We ran r2SCAN meta-GGA on MnNiAl₂ in P3̄m1 and found that its bulk modulus B is 117 GPa. When Y₄HfN₅ in R3̄m is calculated with r2SCAN meta-GGA, the shear elastic modulus is 140 GPa and the E is 338 GPa. We ran r²SCAN+rVV10 on CsTa₈Te₁₂ in P1̄ and found that its density ρ is 7.58 g/cm3, its energy above the lowest-energy combination of other phases is 21 meV/atom, its E_coh per atom is 5.11 eV atom⁻¹ and its total density of states (TDOS) at EF is 0.29 per eV per atom. When a (101)-oriented surface of CaAlCrO₄ in P1̄ is calculated with r2SCAN meta-GGA, the surface energy is 1.24 J/m^2. We ran HSE06+D3 on ScInSe₂ in R3̄m and found that its total magnetic moment per atom is 0.00 μB per atom. When Li₂₀Al₄H₇F₂₅ in R3 is calculated with r2SCAN meta-GGA, the density ρ is 2.28 g/cm3, the energy above the lowest-energy combination of other phases is 48 meV/atom and the E_coh per atom is 4.20 eV atom⁻¹. We ran r2SCAN meta-GGA on Ta₃Co₁₆ in R3 and found that its density ρ is 11.05 g/cm3, its E_coh per atom is 5.22 eV atom⁻¹ and its total density of states (TDOS) at EF is 0.733 per eV per atom. When Ca3(PO4)2 in P-1 is calculated with r2SCAN meta-GGA, the calculated E_gap is 5.94 eV. We ran r²SCAN+rVV10 on RaHfSe₃ in Pnma and found that its density ρ is 7.55 g/cm3, its energy above the lowest-energy combination of other phases is -16 meV/atom and its E_coh per atom is 5.18 eV atom⁻¹. We ran HSE06 hybrid DFT on MoTeSe in P6̄m2 and found that its calculated E_gap is 0.79 eV. We ran r²SCAN+rVV10 on Zn₃BeS₄ in I4̄2m and found that its density ρ is 3.85 g/cm3 and its E_coh per atom is 3.68 eV atom⁻¹. When Ag₁₅CuCd₈Ge₈Se₃₂ in P4̄ is calculated with HSEsol, the total magnetic moment per atom is 0.00 μB per atom. We ran GGA-PBEsol on ZrWMo in Imma and found that its density ρ is 11.41 g/cm3, its energy above the lowest-energy combination of other phases is 2 meV/atom and its total density of states (TDOS) at EF is 0.49 per eV per atom. When Ba4SnO6 in R-3c is calculated with HSE06 hybrid DFT, the calculated E_gap is 4.13 eV. We ran r²SCAN+rVV10 on CaSbAsO₆ in P312 and found that its bulk modulus B is 125 GPa. We ran r2SCAN meta-GGA on Zr7WNi8As8 in Pm and found that its enthalpy of formation is -0.83 eV atom⁻¹. We ran r2SCAN meta-GGA on Ni₆Ge₃Sb in C2 and found that its density ρ is 8.75 g/cm3, its energy above the lowest-energy combination of other phases is 2 meV/atom, its E_coh per atom is 4.47 eV atom⁻¹ and its total density of states (TDOS) at EF is 0.58 per eV per atom. We ran r²SCAN+rVV10 on BaPbSnTeSe2 in P3m1 and found that its shear elastic modulus is 24 GPa and its E is 62 GPa. We ran HSE06 hybrid DFT on Li₂MgSn₂Se₄ in R3m and found that its calculated E_gap is 0.79 eV. We ran r2SCAN meta-GGA on Zr₅AgHg₂ in I4/mcm and found that its total magnetic moment per atom is 0.49 μB per atom. We ran r²SCAN+rVV10 on TlBi6FeGe4Te18 in P-3m1 and found that its V/N is 35.4 Å3/atom. We ran r²SCAN+rVV10 on Mg₃Mn₂(CN₂)₅ in C2/m and found that its effective mass of electrons is 1.93 m₀. When Cu2NiSi in P4/nmm is calculated with r2SCAN meta-GGA, the density ρ is 7.92 g/cm3, the energy above the lowest-energy combination of other phases is 61 meV/atom, the E_coh per atom is 4.47 eV atom⁻¹ and the total density of states (TDOS) at EF is 0.40 per eV per atom. When a (010)-oriented surface of Cu₅Mo₄O₁₂ in C2/m is calculated with r2SCAN meta-GGA, the surface energy is 0.81 J/m^2. We ran HSE06 hybrid DFT on Ba₄O₃(O₂) in R3̄m and found that its calculated E_gap is 3.71 eV. When Cu₂GeTe₃ in Cc is calculated with r²SCAN+rVV10, the shear elastic modulus is 26 GPa and the E is 68 GPa. We ran r2SCAN meta-GGA on Co₂N in Pnnm and found that its calculated E_gap is 0.00 eV. We ran r2SCAN meta-GGA on AgScTe₂ in Fd3̄m and found that its V/N is 26.9 Å3/atom. We ran HSE06 hybrid DFT on warwickite-type MgScO(BO₃) and found that its calculated E_gap is 6.43 eV. We ran r2SCAN meta-GGA on AgTi₃S₆ in P3̄1m and found that its shear elastic modulus is 26 GPa and its E is 68 GPa. When V₂O(PO₄) in I4₁/amd is calculated with r2SCAN meta-GGA, the density ρ is 3.94 g/cm3, the energy above the lowest-energy combination of other phases is -12 meV/atom, the E_coh per atom is 5.91 eV atom⁻¹ and the total density of states (TDOS) at EF is 0.13 per eV per atom. We ran r2SCAN meta-GGA on Li2BiSbO6 in Pnn2 and found that its density ρ is 6.35 g/cm3, its energy above the lowest-energy combination of other phases is 14 meV/atom and its E_coh per atom is 4.09 eV atom⁻¹.